Calculated properties

Task: estimate the HSE result for a Se atom occupying an O lattice site (next to 2 Ba and 4 Sr) in BaSr4O5 (barium strontium oxide) (C2/m) (6.67% Se doping).
Answer: theoretical maximum gap around the Fermi energy 3.906 eV and theoretical highest occupied to lowest unoccupied eigenvalue gap 3.906 eV

Task: estimate the HSE result for the Na-Li-La-Bi compound NaLi2LaBi2 (C2/m).
Answer: theoretical maximum gap around the Fermi energy 0.447 eV and theoretical highest occupied to lowest unoccupied eigenvalue gap 0.447 eV

Task: estimate the HSE result for a neutral Ga-site vacancy in In2GaN3 (indium gallium nitride) (C222_1) (24 atoms/cell).
Answer: theoretical maximum gap around the Fermi energy 0.726 eV, theoretical highest occupied to lowest unoccupied eigenvalue gap 0.726 eV, total spin moment per cell 3 Bohr magnetons and largest on-site spin moment 0.707 Bohr magnetons

Task: estimate the LDA result for a neutral K vacancy (6-fold site) in K2AsHF6 (P1) (30-atom cell).
Answer: theoretical maximum gap around the Fermi energy 3.734 eV and theoretical highest occupied to lowest unoccupied eigenvalue gap 0.532 eV

Experiment gives undoped As2 Se3 (amorphous) an optical gap of 1.8 eV (bulk glass).
Task: estimate the HSE result for a Te atom occupying an As lattice site (3-fold site) in As2 Se3 (C2/m) (12.5% Te doping).
Answer: theoretical maximum gap around the Fermi energy 0.501 eV and theoretical highest occupied to lowest unoccupied eigenvalue gap 0.000 eV

Task: estimate the r²SCAN result for a F atom occupying an O lattice site in Ba2IrZnO6 (barium iridium zinc oxide) (Fm-3m) (1/18 substitution) (remark: not the ground state; doubtful).
Answer: theoretical maximum gap around the Fermi energy 0.455 eV

Task: estimate the r²SCAN result for a Ge atom occupying a Sb lattice site in Rh1 Sb1 Se1 (P2_13) (1/16 substitution).
Answer: theoretical maximum gap around the Fermi energy 0.826 eV and theoretical highest occupied to lowest unoccupied eigenvalue gap 0.000 eV

In experiments on undoped MgSiO3 (enstatite, Pbca), the band gap is 8.8 eV (300 K, normal-incidence specular reflectance).
Task: estimate the LC-ωPBE result for a Pt atom occupying a Si lattice site in akimotoite (MgSiO3) (1/8 substitution).
Answer: theoretical maximum gap around the Fermi energy 11.35 eV and theoretical highest occupied to lowest unoccupied eigenvalue gap 11.35 eV

Task: estimate the HSE result for a neutral Tl vacancy in Tl2PbHfS4 (C2/c) (32-atom cell).
Answer: theoretical maximum gap around the Fermi energy 1.585 eV and theoretical highest occupied to lowest unoccupied eigenvalue gap 0.000 eV

Q: What does LDA give for KLiRhF6 (potassium lithium rhodium fluoride) (P312)?
A: The theoretical maximum gap around the Fermi energy is 2.238 eV and the theoretical highest occupied to lowest unoccupied eigenvalue gap is 0.000 eV.

Task: estimate the HSE result for a neutral O-site vacancy (site 1 of 2) in Lu1 O8 Si2 Ta1 (I-4m2) (36 atoms/cell).
Answer: theoretical maximum gap around the Fermi energy 2.903 eV and theoretical highest occupied to lowest unoccupied eigenvalue gap 2.903 eV

Task: estimate the r²SCAN result for Cd6 S1 Se2 Te3 (C222).
Answer: theoretical maximum gap around the Fermi energy 0.928 eV and theoretical highest occupied to lowest unoccupied eigenvalue gap 0.928 eV